{"formula": "CdY4Se7", "sg": "Cm", "xc": "PBEsol", "E_form [eV atom⁻¹]": -1.6}